Q: What does DFT-r2SCAN give for Sr-doped polar orthorhombic HfO₂ (Pca2₁) with Sr on 3.12% of cation sites and charge-compensating vacancies on 1.56% of O sites ((001) film, in-plane biaxial strain 0%, a single quasi-random Hf₃₁SrO₆₃ configuration, best (lowest) unconstrained path found for reversing P in 32 f.u.) (remark: not checked against measurements)?
A: The polarization reversal barrier is 36.9 meV per formula unit.

Task: estimate the DFT-r2SCAN result for polar orthorhombic (Pca21) Hf0.5Zr0.5O2 with Al on 3.12% of the cation sites and Ta on 3.12% of the cation sites (stress-free, one quasi-random Hf15Zr15AlTaO64 cell, uniform polarization reversal with the polar and spacer layers swapping roles) (remark: not checked against measurements; another path to the same state is lower).
Answer: polarization reversal barrier 44.8 meV per formula unit

Q: What does DFT-r2SCAN give for polar orthorhombic (Pca21) ZrO2 with Mg on 9.38% of the cation sites and compensating vacancies on 4.69% of the O sites (stress-free, one quasi-random Zr29Mg3O61 cell, uniform polarization reversal with oxygen crossing the cation planes, through Pbcm) (remark: not checked against measurements; a more distorted form of the stress-free polar phase is lower)?
A: The polarization reversal barrier is 150.4 meV per formula unit, the E_reversed − E_initial (dopants fixed in place) is 31.3 meV per formula unit and the P_s along c (ΔP/2) is 73.3 μC cm⁻².

Q: What does DFT (LDA) give for wurtzite AlN with Y on 16.7% of the cation sites ((0001) film at +3% biaxial strain, one quasi-random Al40Y8N48 cell, lowest unconstrained path found for polarization reversal in 48 formula units) (remark: not checked against measurements)?
A: The polarization reversal barrier is 54.5 meV per formula unit.

Task: estimate the DFT-PBEsol result for Mg-doped polar orthorhombic HfO₂ (Pca2₁) with Mg on 3.12% of cation sites and charge-compensating vacancies on 1.56% of O sites ((001) film, in-plane biaxial strain +3%, a single quasi-random Hf₃₁MgO₆₃ configuration, best (lowest) unconstrained path found for reversing P in 32 f.u.) (remark: not checked against measurements; the path passes a structure below both polar states; its saddle is one of uniform reversal).
Answer: polarization reversal barrier 8.3 meV per formula unit

Task: estimate the r2SCAN+rVV10 result for columnar-ordered Sc-substituted wurtzite GaN (Sc on 50% of cation sites, filled columns parallel to the c axis) (stress: 0, cell: Ga₂₄Sc₂₄N₄₈, polarization switching: homogeneous, path: via layered hexagonal) (remark: not checked against measurements).
Answer: polarization reversal barrier 84.6 meV per formula unit and E_reversed − E_initial (dopants fixed in place) -0.1 meV per formula unit

Q: What does DFT-PBEsol give for polar Pca2₁ HfO₂ with cation-site fractions of 6.25% Sc and 6.25% Ta (zero external stress, single Hf₂₈Sc₂Ta₂O₆₄ SQS cell, concerted ferroelectric switching via tetragonal geometry) (remark: not checked against measurements)?
A: The polarization reversal barrier is 78.2 meV per formula unit, the E_reversed − E_initial (dopants fixed in place) is -1.0 meV per formula unit and the P_s along c (ΔP/2) is 54.8 μC cm⁻².

Q: What does DFT-r2SCAN give for Sc-doped wurtzite GaN with Sc on 37.5% of cation sites (zero stress, one Ga₃₀Sc₁₈N₄₈ SQS supercell, coherent switching path through the planar layered-hexagonal structure) (remark: not checked against measurements)?
A: The polarization reversal barrier is 178.3 meV per formula unit and the E_reversed − E_initial (dopants fixed in place) is -0.7 meV per formula unit.

Q: What does HSE06 on r2SCAN+rVV10 geometries give for hexagonal wurtzite AlN with a cation-site Be fraction of 2.08% and an anion-site O fraction of 2.08% (cell relaxed to zero stress, single Al₄₇BeN₄₇O SQS, lowest-energy polarization inversion path found with no imposed uniformity, 48 f.u.) (remark: not checked against measurements)?
A: The polarization reversal barrier is 88.2 meV per formula unit.

Task: estimate the DFT-r2SCAN result for Pca2₁ ZrO₂ with 6.25% Ce on the cation sites (-3% biaxially strained (001) film, disorder represented by a single Zr₃₀Ce₂O₆₄ SQS, concerted polarization flip via Pbcm as the oxygens pass between cations from one side of their plane to the other) (remark: not checked against measurements).
Answer: polarization reversal barrier 102.0 meV per formula unit, E_reversed − E_initial (dopants fixed in place) -0.1 meV per formula unit and P_s along c (ΔP/2) 66.7 μC cm⁻²

Task: estimate the r2SCAN+rVV10 result for polar orthorhombic (Pca21) ZrO2 with Sr on 3.12% of the cation sites and compensating vacancies on 1.56% of the O sites ((111) film at -1% biaxial strain, one quasi-random Zr31SrO63 cell, lowest unconstrained path found for polarization reversal in 32 formula units) (remark: not checked against measurements).
Answer: polarization reversal barrier 35.2 meV per formula unit

Q: What does DFT-PBEsol give for magnesium- and tantalum-codoped wurtzite AlN, with 16.7% and 8.33% of cation sites occupied, respectively (cell relaxed to zero stress, single Al₃₆Mg₈Ta₄N₄₈ SQS, lowest-energy polarization inversion path found with no imposed uniformity, 48 f.u.) (remark: not checked against measurements)?
A: The polarization reversal barrier is 78.4 meV per formula unit.